We ran PBEsol+D3(BJ) on orthorhombic InGa$_2$AlSb$_4$ in #38 (remark: doubtful: it includes the strain energy of another functional's geometry) and found that its enthalpy of mixing ΔH$_{mix}$ from the Amm2 end members In$_3$AlSb$_4$ and Ga$_3$AlSb$_4$ is 9.937 meV atom⁻¹.